Simulation summary

The recoil ejection of SiCl from the surface of Cl-passivated 2×1 Si(100) surface with each dimer atom capped by a single Cl (kick 25° from the outward normal at a random open azimuth to SiCl as a whole, 3 Si-Si bonds to the surface, Si 1.94 Å below the highest atom, 1.18 nm² cell at 0 K, one trajectory at 9.442 eV recoil) was studied in r2SCAN molecular dynamics, where its SiCl restoring force (t = 145.93 fs) equals 0.23 eV/Å, its SiCl restoring force (t = 179.79 fs) equals 0.08 eV/Å, its SiCl restoring force (t = 214.77 fs) equals 0.00 eV/Å, its SiCl restoring force (t = 253.08 fs) equals 0.07 eV/Å and its SiCl restoring force (t = 292.35 fs) equals 0.05 eV/Å.